DFT-PBEsol gives Ti4CSe (space group F222) a DOS near EF (about ±0.4 eV) of 0.867 states/eV per atom.

DFT-PBEsol gives a Se atom occupying an As lattice site in Sn4As3P (space group Pm-3m) (1 in 12) a DOS near EF (about ±0.4 eV) of 0.352 states/eV per atom.

DFT-r2SCAN predicts that a N atom occupying an O lattice site in Ag5Pb2O6 (space group P-31m) (5.56% N) has a DOS near EF (about ±0.4 eV) of 0.077 states/eV per atom.

DFT-r2SCAN gives Si substituting for Ga in GaAs (space group P-3m1) (1 in 18) a DOS near EF (about ±0.4 eV) of 0.422 states/eV per atom.

PBE+D3(BJ) predicts that a Ga atom occupying a Ta lattice site in WTaS2Se2 (space group P-6m2) (1 in 4) has a DOS near EF (about ±0.4 eV) of 0.301 states/eV per atom.

DFT (LDA) gives Ir2PtCoSi4 (space group Pm) a DOS near EF (about ±0.4 eV) of 0.291 states/eV per atom.

rev-vdW-DF2 gives a N atom occupying a C lattice site (site 1 of 2) in Si3CGe2 (space group Cm) (1 in 6) a DOS near EF (about ±0.4 eV) of 0.123 states/eV per atom.

DFT-PBEsol gives Pt3NiSi4 (space group Pm) a DOS near EF (about ±0.4 eV) of 0.281 states/eV per atom.